Calculated properties

## bixbyite diindium trioxide, Al-Mo pair (Al_In–Mo_In), charge +1, spin 1, on the In site with 6 O at a mean 2.18 Å and the In site with 6 O at a mean 2.19 Å, about C1 symmetry, nucleus: In with 6 O at 2.12 to 2.26 Å, 3.3 Å from the atom with the most spin
DD-PBE0 on HSE06 geometries results
CQ(¹¹⁵In): 143 MHz
Voronoi spin population of the atom: 0.009 electrons

## CCCH2CC(O)O adsorbate on Ir(100)
rev-vdW-DF2 results
total net Bader charge summed over the adsorbate atoms: -1.12 e
adsorbate-induced work function change, one adsorbate per 1.19 nm²: 0.06 eV
maximum harmonic vibrational wavenumber of the adsorbate: 2994 cm⁻¹

## a-InGaZnO (In:Ga:Zn = 1:3:6), O atom (bonded to 1 Ga and 3 Zn; 3.09 Å from the defect) at an O vacancy (charge +2; the missing O was bonded to 2 Ga and 1 Zn; nearest metals Ga at 1.6 Å, Ga at 2.0 Å, Zn at 2.4 Å, Ga at 3.3 Å and Zn at 3.3 Å)
HSE06 on r2SCAN geometries results
remark: such values missed their lab check; a learned potential made the glass; includes a lasting rearrangement of the glass
electric quadrupole coupling constant C_Q of the O-17 nucleus: 3.74 MHz

## HfO2:Sn (Pca2₁, Sn on 6.25% of cation sites), uniform switching through the tetragonal structure, (111) film, ε_biax = +2%, one quasirandom Hf30Sn2O64 cell
GGA-PBEsol results
remark: not checked against measurements; the tetragonal structure is distorted
ΔEsw (switching barrier): 63.1 meV per formula unit
energy difference between the reversed and initial states at fixed dopant positions: 4.8 meV per formula unit
half the switched polarization along c: 46.5 μC cm⁻²

## Si0.5Ge0.5(100)-(2×1):Cl surface with one Cl bonded to each dimer atom, one impact of a neutral 50 eV Ar atom, incident 75° off normal, on a line 1.85 Å from Cl 1.9 Å above the top and 1.08 Å from Cl 2.0 Å above the top, slab at 0 K, depth measured down from the highest host atom, negative above it
r2SCAN molecular dynamics results
remark: one trajectory, not a mean
projectile depth at 25.9 fs: -4.37 Å
projectile depth at 30.1 fs: -4.21 Å
projectile depth at 68.2 fs: -2.99 Å
projectile depth at 84.8 fs: -2.86 Å
projectile depth at 104 fs: -3.16 Å
projectile depth at 140.4 fs: -4.22 Å

## diamond-cubic germanium, Ga-N pair (Ga_Ge–N_Ge), at the measured lattice, charge -1, spin 1/2, about C3v symmetry, nucleus: Ge with 4 Ge at 2.45 to 2.46 Å, 9.67 Å from the atom with the most spin, mean of 3 alike
PBEsol on HSE06 geometries results
remark: the cell is far too small for this state; sensitive to the k-mesh
Voronoi spin population of the atom: 0.005 electrons

## cobalt metal (Fm-3m, no. 225), (5 -1 1) surface plane, unreconstructed (100) vicinal
LDA on rescaled PBEsol geometries results
remark: not checked against measurements
E_surf: 3.34 J/m^2

## Ga on Ni's site in amorphous Ni55W45, mean over sites
RPBE on r2SCAN geometries results
remark: not checked against measurements; a learned potential made the glass
E_sub (vs. bulk Ga and bulk Ni): -0.16 eV

## F_O defect in a-In-Ga-O (In/Ga = 1/2), mean value over the sites
DD-PBE0 results
remark: a learned potential made the glass; not checked against measurements; a lower hop is often missed; one hop doesn't show how mobile it is; the sites that gave a value needn't be typical
lowest Em for one F hop, q = +1: 1.74 eV

## an interstitial O2 molecule in amorphous In-Ga oxide (In:Ga = 3:1), at a site beside a void where it rests at charge 0 as a triplet O2 molecule, with O bonded to no metal, and O bonded to no metal, Fermi level at the conduction band minimum, against O2 gas
DD-PBE0 results
remark: a learned potential made the glass; not checked against measurements, and a related check on crystals missed; without dispersion; one site in one model
energy required to form the defect in charge state 0: 1.61 eV
energy required to form the defect in charge state -1: 0.88 eV
energy required to form the defect in charge state -2: 0.37 eV

## aqueous Si-O bond rupture in the Si(NH2)(OH)2-OSiH3 cluster model of Si oxynitride with H2F3⁻ as the etching species, 1 M etchant, 3 more waters treated explicitly, associative channel
B3LYP-D4/C-PCM results
remark: this method missed its lab check; probably overstates the barrier, as another protonated group would leave first
ΔG(lower → upper point) at T = 25 °C using the barrier-determining pair from ωB97M-V: 50.3 kJ/mol

## zinc-blende gallium monoarsenide, Cr dopant on a Ga site (Cr_Ga), charge 0, spin 3/2, about C3v symmetry, nucleus: As with 4 Ga at 2.45 Å, 6.25 Å from the atom with the most spin, mean of 3 alike
DD-PBE0 on HSE06 geometries results
Voronoi spin population of the atom: 0.001 electrons